Q: What does DFT-PBEsol give for SiGe (space group I-4m2)?
A: The isotropic shear modulus μ (Hill approximation) is 56.24 GPa, the Young's modulus (Voigt–Reuss–Hill average) is 137.1 GPa, the C$_{11}$ is 164.9 GPa, the C$_{12}$ is 26.24 GPa and the C$_{13}$ is 53.05 GPa.

Task: estimate the MACE-MPA-0+D3(BJ) (machine-learned potential) result for wurtzite copper(I) iodide (under uniaxial strain of +1.6% in the [0001] direction).
Answer: strain energy E$_{s}$ 1.127 meV/atom and uniaxial stress (tension positive) 0.853 GPa

Q: What does DFT-PBEsol give for W$_{3}$Ni (space group Pm$\bar{3}$m)?
A: The formation enthalpy is 0.18 eV atom⁻¹.

Q: What does DFT (r2SCAN) give for NbTaCo$_{6}$ (space group P4/mmm)?
A: The theoretical VBM–CBM gap is 0.00 eV.

Q: What does PBE+D3(BJ) give for double perovskite Cs$_{2}$AgInF$_{6}$ (space group Fm$\bar{3}$m)?
A: The theoretical direct band gap is 2.002 eV.

Q: What does DFT-PBEsol give for CdZnSe$_{2}$ (space group R3m) ((0001) plane strained biaxially by +2%)?
A: The unit-cell parameter a is 4.214 Å, the unit-cell parameter c is 20.14 Å, the density ρ is 5.398 g/cm^3, the average nearest-neighbor distance is 2.504 Å, the min. Zn–1NN distance is 2.437 Å and the maximum first-shell bond length around zinc is 2.529 Å.

Task: estimate the LDA+SOC result for an ultrathin sheet of TiSSe (in the unit cell of HfSSe) (remark: doubtful).
Answer: electron affinity (EA) 5.68 eV

Q: What does DFT-PBEsol give for β-sodium disulfide ((0001) plane strained biaxially by +3%)?
A: The conduction-band effective mass is 0.62 m_0.

Q: What does PET-OMAD-S (machine-learned potential) give for Ca2SnSb (space group Amm2)?
A: The min. optical phonon freq. at Γ (imag. as negative) is 40.28 1/cm.

Task: estimate the DFT (LDA) result for an ultrathin sheet of GeGaSbTe$_{4}$ (remark: doubtful).
Answer: VBM depth below vacuum 5.24 eV

Task: estimate the DFT (r2SCAN) result for Sn$_{2}$GeC (space group P$\bar{4}$m2) ((001) plane strained biaxially by +2%).
Answer: volume per atom 22.4 Å^3/atom

Q: What does revPBE give for WTiO$_{4}$ (space group Cmmm) (biaxially strained by +1.5% in the (001) plane, cell otherwise fixed)?
A: The electronic DOS in a window of about ±0.2 eV centered on the Fermi energy is 0.665 states/eV per atom, the strain energy E$_{s}$ is 7.979 meV/atom and the ⟨σ$_{∥}$⟩ (tension positive) is 7.101 GPa.